First-principles data

| Formula | Case | Functional | Remark | Reaction enthalpy at 298 K [eV] |
|---|---|---|---|---|
| reaction MoH2(EtCp)2(g) + 28 N2O(g) → Mo(s) + 14 CO2(g) + 10 H2(g) + 28 N2(g) | - | CCSD(T) with measured sublimation enthalpies | - | -83.43 |
| reaction 5 Al(C2H5)3(g) + TiI4(g) → TiAl(s) + 4 Al(C2H5)2I(g) + 7 C2H2(g) + 21/2 H2(g) | - | ωB97M(2) with measured sublimation enthalpies and rev-vdW-DF2's formation energy of the solid | the same calculation in ωB97M-V missed its lab check | 17.71 |
| the reaction Ru(acac)2(CO)2(g) + SiH3CH3(g) → RuSi(s) + 7/5 CH2CCCCH2(g) + 6 CO(g) + 36/5 H2(g) | acac: acetylacetonate | ωB97M(2) with measured sublimation enthalpies and rev-vdW-DF2's formation energy of the solid | the same calculation in ωB97M-V missed its lab check | 10.92 |
| reaction Ir(EtCp)(chd)(g) + 9/2 CH3CH(CH3)OH(g) → Ir(s) + 9/2 CH3C(CH3)O(g) + 13/2 C2H4(g) | chd: 1,3-cyclohexadiene | ωB97M(2) with measured sublimation enthalpies | the same calculation in ωB97M-V missed its lab check | 5.14 |
| reaction 2 Rh(CH2CHCH2)(CO)2(g) + 9 AlH(CH3)2(g) → Rh2Al9(s) + 3 C2H2(g) + 4 CO(g) + 2 H2(g) + 9 CH3(g) + 9 CH4(g) | - | ωB97M-V with measured sublimation enthalpies and rev-vdW-DF2's formation energy of the solid | this method missed its lab check | 8.00 |
| reaction Ru(C6H6)(chd)(g) + 31 O3(g) → Ru(s) + 12 CO2(g) + 31 O2(g) + 7 H2O(g) | chd: 1,3-cyclohexadiene | CCSD(T) with measured sublimation enthalpies | - | -115.51 |
| reaction Rh(acac)(CO)2(g) + 3 (CH3)2NNH2(g) → Rh(s) + 3 CH3NCH2(g) + 3 HCN(g) + 4 CO(g) + 13/2 H2(g) | acac: acetylacetonate | CCSD(T) with measured sublimation enthalpies | - | 6.02 |
| reaction MoO2Br2(g) + 10 SiH3Cl(g) → MoSi2(s) + SiBr2(g) + 5 SiCl2(g) + 2 SiO(g) + 15 H2(g) | - | ωB97M-V with measured sublimation enthalpies and rev-vdW-DF2's formation energy of the solid | this method missed its lab check | 6.52 |
| overall reaction Ti(C6H6)2(g) + (2/3) Si3H8(g) = TiSi2(s) + 2 C6H6(g) + (8/3) H2(g) | - | ωB97M(2) with measured sublimation enthalpies and rev-vdW-DF2's formation energy of the solid | the same calculation in ωB97M-V missed its lab check | -2.31 |
| reaction RuCl2(CO)3(g) + 4 [AlH(CH3)2]2(g) → RuAl6(s) + 2 AlCl(g) + 3 CO(g) + 4 H2(g) + 16 CH3(g) | - | CCSD(T) with measured sublimation enthalpies and rev-vdW-DF2's formation energy of the solid | - | 29.14 |
| reaction 3 Ir(Me-amd)(CO)2(g) + 5/3 Si3H8(g) → Ir3Si5(s) + 3 CH3CHNCH3(g) + 3 HCN(g) + 6 CO(g) + 49/6 H2(g) | Me-amd: N,N'-dimethylacetamidinate | CCSD(T) with measured sublimation enthalpies and rev-vdW-DF2's formation energy of the solid | - | -0.15 |
| the reaction 2 RuH2(PF3)4(g) + Si3H8(g) → Ru2Si3(s) + 8 PF3(g) + 6 H2(g) | - | ωB97M(2) with measured sublimation enthalpies and rev-vdW-DF2's formation energy of the solid | the same calculation in ωB97M-V missed its lab check | 1.23 |
| reaction Ni(Me-amd)2(g) + 2 SiH3N(CH3)2(g) → NiSi2(s) + 2 CH3NC(CH3)NCH2(g) + 2 CH3NCH2(g) + 5 H2(g) | Me-amd: N,N'-dimethylacetamidinate | ωB97M-V with measured sublimation enthalpies and rev-vdW-DF2's formation energy of the solid | this method missed its lab check | 2.86 |
| the reaction 3 Mo(CO)6(g) + SiH4(g) → Mo3Si(s) + 18 CO(g) + 2 H2(g) | - | ωB97M(2) with measured sublimation enthalpies and rev-vdW-DF2's formation energy of the solid | the same calculation in ωB97M-V missed its lab check | 7.71 |
| reaction NiCp2(g) + SiH3CH3(g) → NiSi(s) + 11/5 CpH(g) + 7/5 H2(g) | - | ωB97M(2) with measured sublimation enthalpies and rev-vdW-DF2's formation energy of the solid | the same calculation in ωB97M-V missed its lab check | -0.11 |
| reaction WBr5(g) + 9/2 SiH4(g) → WSi2(s) + 5/2 SiBr2(g) + 9 H2(g) | - | ωB97M-V with measured sublimation enthalpies and rev-vdW-DF2's formation energy of the solid | this method missed its lab check | -1.68 |
| the reaction 2 Co(iPr-dad)2(g) + 9 AlH3(N(CH3)3)(g) → Co2Al9(s) + 9 N(CH3)3(g) + 12 C2H4(g) + 8 HCN(g) + 35/2 H2(g) | iPr-dad: 1,4-diisopropyl-1,4-diazabutadiene | ωB97M(2) with measured sublimation enthalpies and rev-vdW-DF2's formation energy of the solid | the same calculation in ωB97M-V missed its lab check | 16.31 |
| reaction 1/2 [RhCl(CO)2]2(g) + 4 SiH2Cl2(g) → RhSi(s) + 3 SiHCl3(g) + 2 CO(g) + 5/2 H2(g) | - | ωB97M(2) with measured sublimation enthalpies and rev-vdW-DF2's formation energy of the solid | the same calculation in ωB97M-V missed its lab check | -1.60 |
| reaction 2 Ni(tmeda)Cl2(g) + 4 Si2Cl6(g) → Ni2Si(s) + 2 tmeda(g) + 7 SiCl4(g) | tmeda: tetramethylethylenediamine | ωB97M-V with measured sublimation enthalpies and rev-vdW-DF2's formation energy of the solid | this method missed its lab check | -3.20 |
| reaction Sc(N(CH3)2)3(g) + 6 [AlH(CH3)2]2(g) → Al3Sc(s) + 9 Al(CH3)3(g) + 3 HCN(g) + 9 H2(g) | - | ωB97M(2) with measured sublimation enthalpies and rev-vdW-DF2's formation energy of the solid | the same calculation in ωB97M-V missed its lab check | 6.99 |
| the reaction 2 Al(CH3)2Cl(g) + 1/3 [CuI]3(g) → Cu(s) + Al(CH3)2I(g) + Al(CH3)Cl2(g) + CH3(g) | - | ωB97M-V with measured sublimation enthalpies | this method missed its lab check | 1.14 |
| reaction Cu(dmap)2(g) + 4 AlH3(N(CH3)3)(g) → CuAl2(s) + 2 AlH2(dmap)(g) + 4 N(CH3)3(g) + 4 H2(g) | dmap: 1-dimethylamino-2-propoxide | ωB97M(2) with measured sublimation enthalpies and rev-vdW-DF2's formation energy of the solid | the same calculation in ωB97M-V missed its lab check | -3.02 |
| reaction Co(CO)3(NO)(g) + 4 SiH2I2(g) → CoSi2(s) + 2 SiI4(g) + 3 CO(g) + 4 H2(g) + NO(g) | - | ωB97M-V with measured sublimation enthalpies and rev-vdW-DF2's formation energy of the solid | this method missed its lab check | -1.09 |